First-principles data

ordered W0.5Mo0.5PBr (space group P3m1, no. 156) | r2SCAN+rVV10 | volume per atom: 19.2 Å3/atom
AlScZr (space group P3m1, no. 156), periodic 4/4 multilayer | MACE-MPA-0 (machine-learned potential) | volume per atom: 20.8 Å3/atom
CuMg2Sr (space group Cmcm, no. 63) | DFT-r2SCAN | volume per atom: 25.3 Å3/atom
FeZnNa2F6 (space group Amm2, no. 38), periodic 2/2 multilayer | MACE-MPA-0 (machine-learned potential) | volume per atom: 12.5 Å3/atom